Task: estimate the HSE06 result for CrO in P42/mmc (-2.4% biaxial strain in the (001) plane).
Answer: largest single-site spin moment (m_max) 3.388 μB